DFT results

Q: What does transition-state theory on optB88-vdW//r²SCAN+rVV10 (no better than guessing on published processes) give for the initial uptake of bis(tert-butylimido)bis(dimethylamido)molybdenum after the inhibitor ethanol (100 Pa; a full layer wherever it stays) on bare TiN(100) versus amorphous SiO2 with 4.1 OH per nm² (precursor at 10 Pa) (remark: r2SCAN+rVV10 missed its lab check on sticking probabilities; first steps on ideal surfaces, not a film's selectivity; one patch of a glass that a learned potential made; the slab has a lower form; this approach missed its lab check on selectivity; uptake on SiO2 may be too high; uptake on TiN(100) may be too low)?
A: The log₁₀ of the uptake-rate ratio of TiN(100) to SiO<sub>2</sub> at 150 °C is -50.9, the log₁₀ of the uptake-rate ratio of TiN(100) to SiO<sub>2</sub> at 250 °C is -43.3 and the log₁₀ of the uptake-rate ratio of TiN(100) to SiO<sub>2</sub> at 350 °C is -38.1.